Computed values

compound & case & functional & remark & Gibbs energy change under standard-state conditions at 25 °C [kJ/mol] \\
\hline
the aqueous conversion of [Ti(C4H5NO4)(OH)2(H2O)] (distorted octahedral, singlet, ligand bound by 1 amine N and 2 carboxyl O) to [TiO(C4H5NO4)(H2O)3] (pentagonal bipyramidal, singlet, ligand bound by 1 amine N and 2 carboxyl O) & balanced by liquid water; ligand, in any protonation state: iminodiacetate & ωB97M-V/SMD//B3LYP-D4 with no outer waters & not checked against measurements & 14.0 \\
aqueous conversion of [WOF2(OH)(H2O)2] (distorted octahedral, doublet) to [WOF2(OH)(H2O)] (trigonal bipyramidal, doublet) & balanced by liquid water & ωB97M-V/SMD//B3LYP-D4 with no outer waters & not checked against measurements & 7.6 \\
the aqueous conversion of [In(C4H4O5)(H2O)3]⁺ (octahedral, singlet, ligand bound by 1 alcohol OH and 2 carboxyl O, protonated at coordinated alcohol O) to [In(C4H5O5)(OH)(H2O)4]⁺ (octahedral, singlet, ligand bound by 1 carboxyl O, protonated at alcohol O and carboxyl O) & balanced by liquid water; ligand, in any protonation state: L-malate & PBE0-D3(BJ)/SMD//B3LYP-D4 with no outer waters & not checked against measurements & 24.9 \\
aqueous conversion of [Ru(NH2OH)(OH)(H2O)4]²⁺ (octahedral, doublet, ligand bound by 1 amine N, protonated at O on N) to [Ru(NH2OH)(OH)(H2O)4]²⁺ (octahedral, doublet, ligand bound by 1 O on N, protonated at amine N) & ligand, in any protonation state: hydroxylamine & ωB97M-V/SMD//B3LYP-D4 with 12 explicit outer waters and a learned potential's vibrations & not checked against measurements; unsure by about 10 kJ/mol; a structure keeps a stray imaginary mode & 7.0 \\
reaction [ZnBr(H$_2$O)$_5$]⁺ (octahedral, singlet) → [ZnBr(H$_2$O)$_4$]⁺ (trigonal bipyramidal, singlet) in water & balanced by liquid water & r2SCAN-D4/SMD//B3LYP-D4 with no outer waters & not checked against measurements & 0.1 \\
aqueous conversion of [La(OH)3(H2O)4] (roughly pentagonal bipyramidal, singlet) to [La(OH)3(H2O)2] (trigonal bipyramidal, singlet) & balanced by liquid water & LC-ωPBE-D3(BJ)/SMD//B3LYP-D4 with no outer waters & not checked against measurements & -26.9 \\
aqueous conversion of [Au(C2H4NO2)(H2O)] (linear, singlet, ligand bound by 1 amine N) to [Au(C2H5NO2)(OH)] (linear, singlet, ligand bound by 1 amine N, protonated at carboxyl O) & balanced by liquid water; ligand, in any protonation state: glycinate & ωB97M-V/SMD//B3LYP-D4 with 12 explicit outer waters and a learned potential's vibrations & not checked against measurements; unsure by about 10 kJ/mol & 15.0 \\
aqueous-phase transformation of octahedral [TiCl$_5$(H$_2$O)]⁻ (S = 0) into trigonal bipyramidal [TiCl$_5$]⁻ (S = 0) & balanced by liquid water & LC-ωPBE-D3(BJ)/SMD//B3LYP-D4 with no outer waters & not checked against measurements & 16.2 \\